Within r2SCAN+rVV10, the etch step (*Si)2(*SiCl)SiCl + HCl(g) → (*Si)2SiCl2 + *SiHCl (HCl breaking the Si-Si dimer bond; doped with P; P in place of a subsurface Si, two bonds from the site) on Si(100)-(2×1), with one Cl on each dimer atom (1.18 nm² cell) (remark: a state is metallic, and so sensitive to the k-mesh; for very heavy doping, and the dopant's effect is uncertain by about 0.1 eV) is found to have a dipole change Δμ per cell along the outward surface normal (adsorbed-product state minus starting surface) of 0.00 e Å.
Within r2SCAN+rVV10, the etch step (*N)2SiF2 + HF(g) → (*N)SiF3 + *NH (HF breaking the Si-N back bond; once the site has reacted with 1 HF; the site also has a dative bond to *NH2) on (0001) surface of β-Si3N4 terminated by F (6.0 nm⁻²) and NH (6.0 nm⁻²) (1.50 nm² cell) is found to have a change in the slab's outward dipole per simulation cell on going from the unreacted surface to the saddle point of -0.13 e Å.